Crystal, Symmetry, Case, Method, Remark, Largest shift of a host atom [Å]
monoclinic Ni1 Sn1 Te4, "P2/m, monoclinic", "neutral Te vacancy defect (next to 2 Ni), 24-atom cell", PBEsol, -, 0.306
2H-CrS2, -, "neutral S self-interstitial, 24-atom cell", r2SCAN+rVV10, -, 1.344
monoclinic Ba1 In8 Mg4, "C2/m, monoclinic", "neutral In self-interstitial, 26-atom cell", PBEsol, -, 1.888
MgTi4N5, Immm, "neutral N interstitial, 50-atom cell", r2SCAN, -, 0.644
tetragonal Mg14 Sc1 Y1, "P4/mmm, tetragonal", "neutral interstitial H atom, 64-atom cell", r2SCAN, -, 0.249
orthorhombic Au1 Cs1 P1 Rb1, "Ama2, orthorhombic", "neutral Cs self-interstitial, 32-atom cell", r2SCAN, -, 3.357
orthorhombic Hf1 P1 V2, "Cmcm, orthorhombic", "neutral interstitial B atom, 24-atom cell", r2SCAN, -, 0.297
orthorhombic ordered InP0.625As0.25Sb0.125, "Amm2, orthorhombic", "neutral interstitial H atom, 32-atom cell", r2SCAN, -, 0.642
Ba5Ag2Sn, Fmmm, "neutral Ag vacancy (site 1 of 2), 32-atom cell", r2SCAN, -, 0.101
Pt2SnBi, P-6m2, "neutral N interstitial, 32-atom cell", r2SCAN, -, 0.520
tetragonal In1 La12 Sn3, "P4/mmm, tetragonal", "neutral interstitial O atom, 32-atom cell", r2SCAN, -, 0.254
Ca4HfNb3N8, R-3m, "neutral H interstitial, 32-atom cell", r2SCAN, -, 0.137
orthorhombic Cd6 S1 Se2 Te3, "Pmm2, orthorhombic", "neutral Te self-interstitial, 24-atom cell", HSE06, -, 1.401
BaTi4S8, R-3m, "neutral Ba interstitial, 26-atom cell", r2SCAN, -, 2.071
triclinic Au1 Hg1 K1 S2, "P-1, triclinic", "neutral interstitial Ar atom, 30-atom cell", PBEsol, -, 1.192
monoclinic ordered Hf0.5Ti0.5GeO4, "Cm, monoclinic", "neutral Ge self-interstitial, 36-atom cell", HSE06, -, 0.316
rhombohedral Al8 Y1 Zr3, "R3m, rhombohedral", "neutral interstitial B atom, 36-atom cell", r2SCAN, -, 0.450
rhombohedral Ga8 Ni6 Zn1, "R-3, rhombohedral", "neutral Ga self-interstitial, 30-atom cell", r2SCAN, -, 2.399
rhombohedral Cl3 Rh1 Te6, "R-3c, rhombohedral", "neutral Te self-interstitial, 40-atom cell", r2SCAN+D3(BJ), -, 1.696
trigonal C4 Hf3 Ti2 W3, "P3m1, trigonal", "neutral W-on-Hf antisite (site 2 of 3), 48-atom cell", r2SCAN, "doubtful: the cells may differ in a second way, such as a distortion that only some of them made, so their differences needn't come from the stated change", 0.222
hexagonal Ag6 Al1 Mg1, "P-6m2, hexagonal", "neutral interstitial N atom, 24-atom cell", r2SCAN, -, 0.256
orthorhombic Ir6 Nb1 Ti5, "Immm, orthorhombic", "neutral interstitial N atom, 24-atom cell", r2SCAN, -, 0.156
NiCu5In2, P4/mmm, "neutral O interstitial, 32-atom cell", r2SCAN, -, 0.256
monoclinic ordered Sn0.125Si0.875, "P21/m, monoclinic", "neutral interstitial F atom, 32-atom cell", r2SCAN, -, 0.304
tetragonal In1 La1 Mg1 Zn2, "I-4m2, tetragonal", "neutral Mg-on-Zn antisite, 25-atom cell", r2SCAN, -, 0.112
AgZn5Ga4, R-3m, "neutral Ag vacancy, 40-atom cell", r2SCAN, -, 0.160
RbLiTeCl6, P312, "neutral Kr interstitial, 27-atom cell", r2SCAN, -, 0.507
trigonal ordered Mg0.5Cd0.25Zn0.25Se, "P3m1, trigonal", "neutral interstitial O atom, 32-atom cell", r2SCAN, -, 0.761
tetragonal Ga5 La1 Rh1, "P4/mmm, tetragonal", "neutral interstitial B atom, 28-atom cell", r2SCAN, -, 0.885
tetragonal F5 Ni1 Rb2, "P4/mmm, tetragonal", "neutral F self-interstitial, 32-atom cell", r2SCAN, -, 0.224
orthorhombic S8 Ta2 V1 W1, "Pmm2, orthorhombic", "neutral interstitial F atom, 24-atom cell", rVV10, -, 0.705
rhombohedral P3 Rb1 Zn4, "R-3m, rhombohedral", "neutral interstitial O atom, 32-atom cell", r2SCAN, -, 0.478